Calculated properties

At the rev-vdW-DF2 level, Ru(Me-amd)2(CO)2 adsorbed on Ru(0001) precovered with 13.2 Al per nm² (1.59 nm² cell, Me-amd: N,N'-dimethylacetamidinate) (remark: the search may have missed a lower arrangement of the layer) shows a shortest bond from adsorbate N to surface Al of 2.00 Å, a shortest bond from adsorbate C to surface Al of 2.04 Å, a shortest bond from adsorbate O to surface Al of 1.84 Å, a longest Ru-N bond length within the adsorbate of 2.41 Å, a longest C-N bond length within the adsorbate of 1.48 Å and a C-C bond length within the adsorbate of 1.50 Å.